When SnB4S7 [Pmn21] is calculated with r²SCAN, the strongest Raman line is 223 cm-1, the strongest Raman line percent of area is 18, the strongest Raman line efficiency is 500 ×10⁻⁹ per cm per sr, the total Raman efficiency is 2800 ×10⁻⁹ per cm per sr and the mean electronic permittivity is 7.07. We ran r²SCAN on YInV2O8 [I-4m2] and found that its strongest Raman line is 58 cm-1, its strongest Raman line percent of area is 40, its strongest Raman line efficiency is 630 ×10⁻⁹ per cm per sr, its total Raman efficiency is 1600 ×10⁻⁹ per cm per sr and its mean electronic permittivity is 4.25. We ran r2SCAN+rVV10 and r2SCAN on K$_{2}$ZnBr$_{4}$ [P2$_{1}$, monoclinic] and found that its strongest Raman line is 179 cm-1, its strongest Raman line percent of area is 36, its strongest Raman line efficiency is 99 ×10⁻⁹ per cm per sr, its total Raman efficiency is 270 ×10⁻⁹ per cm per sr and its mean electronic permittivity is 2.80. We ran r²SCAN on MgZnSeS [P3m1] and found that its strongest Raman line is 238 cm-1, its strongest Raman line percent of area is 30, its strongest Raman line efficiency is 55 ×10⁻⁹ per cm per sr, its total Raman efficiency is 190 ×10⁻⁹ per cm per sr and its mean electronic permittivity is 4.88. When SrAl$_{2}$SiO$_{3}$N$_{2}$ [P2$_{1}$2$_{1}$2$_{1}$, orthorhombic] is calculated with r²SCAN, the strongest Raman line is 261 cm-1, the strongest Raman line percent of area is 20, the strongest Raman line efficiency is 18 ×10⁻⁹ per cm per sr, the total Raman efficiency is 89 ×10⁻⁹ per cm per sr and the mean electronic permittivity is 3.28. We ran r²SCAN on Mg$_{2}$InVO$_{6}$ [R3, rhombohedral] and found that its strongest Raman line is 265 cm-1, its strongest Raman line percent of area is 20, its strongest Raman line efficiency is 760 ×10⁻⁹ per cm per sr, its total Raman efficiency is 3700 ×10⁻⁹ per cm per sr and its mean electronic permittivity is 5.04. When C$_{14}$H$_{20}$Cl$_{2}$N$_{2}$Na$_{2}$O$_{7}$S$_{2}$ [C2, monoclinic] is calculated with r2SCAN+rVV10 and r2SCAN, the strongest Raman line is 60 cm-1, the strongest Raman line percent of area is 9, the strongest Raman line efficiency is 99 ×10⁻⁹ per cm per sr, the total Raman efficiency is 1100 ×10⁻⁹ per cm per sr and the mean electronic permittivity is 2.72. We ran r2SCAN+rVV10 and r2SCAN on defect chalcopyrite CdAl$_{2}$Se$_{4}$ and found that its strongest Raman line is 136 cm-1, its strongest Raman line percent of area is 64, its strongest Raman line efficiency is 1400 ×10⁻⁹ per cm per sr, its total Raman efficiency is 2200 ×10⁻⁹ per cm per sr and its mean electronic permittivity is 5.61. We ran r²SCAN on KCa$_{4}$(BO$_{3}$)$_{3}$ [Ama2, orthorhombic] and found that its strongest Raman line is 937 cm-1, its strongest Raman line percent of area is 25, its strongest Raman line efficiency is 19 ×10⁻⁹ per cm per sr, its total Raman efficiency is 75 ×10⁻⁹ per cm per sr and its mean electronic permittivity is 2.99. When ScAlCO [P6$_{3}$mc, hexagonal] is calculated with r²SCAN, the strongest Raman line is 222 cm-1, the strongest Raman line percent of area is 32, the strongest Raman line efficiency is 400 ×10⁻⁹ per cm per sr, the total Raman efficiency is 1200 ×10⁻⁹ per cm per sr and the mean electronic permittivity is 7.02. When RbPbPS$_{4}$ [P2$_{1}$2$_{1}$2$_{1}$, orthorhombic] is calculated with r2SCAN+rVV10 and r2SCAN, the strongest Raman line is 421 cm-1, the strongest Raman line percent of area is 21, the strongest Raman line efficiency is 570 ×10⁻⁹ per cm per sr, the total Raman efficiency is 2800 ×10⁻⁹ per cm per sr and the mean electronic permittivity is 4.90. When CaIn2P2 [P63/mmc] is calculated with r²SCAN, the strongest Raman line is 163 cm-1, the strongest Raman line percent of area is 76, the strongest Raman line efficiency is 3400 ×10⁻⁹ per cm per sr, the total Raman efficiency is 4500 ×10⁻⁹ per cm per sr and the mean electronic permittivity is 10.13. We ran r²SCAN on MgS [R3m] and found that its strongest Raman line is 327 cm-1, its strongest Raman line percent of area is 38, its strongest Raman line efficiency is 12 ×10⁻⁹ per cm per sr, its total Raman efficiency is 31 ×10⁻⁹ per cm per sr and its mean electronic permittivity is 3.76. Measurements on MgS (rock salt, Fm-3m) find an electronic permittivity of 5.1. When ordered Hf$_{0.5}$Ti$_{0.5}$O$_{2}$ [I4$_{1}$md, tetragonal] is calculated with r²SCAN, the strongest Raman line is 619 cm-1, the strongest Raman line percent of area is 24, the strongest Raman line efficiency is 380 ×10⁻⁹ per cm per sr, the total Raman efficiency is 1600 ×10⁻⁹ per cm per sr and the mean electronic permittivity is 5.57. When Sc$_{4}$Ti$_{3}$O$_{12}$ [P1, triclinic] is calculated with r²SCAN, the strongest Raman line is 108 cm-1, the strongest Raman line percent of area is 21, the strongest Raman line efficiency is 470 ×10⁻⁹ per cm per sr, the total Raman efficiency is 2200 ×10⁻⁹ per cm per sr and the mean electronic permittivity is 5.36. When SrMg$_{2}$Al$_{2}$N$_{4}$ [Cm, monoclinic] is calculated with r²SCAN, the strongest Raman line is 507 cm-1, the strongest Raman line percent of area is 26, the strongest Raman line efficiency is 110 ×10⁻⁹ per cm per sr, the total Raman efficiency is 430 ×10⁻⁹ per cm per sr and the mean electronic permittivity is 4.82.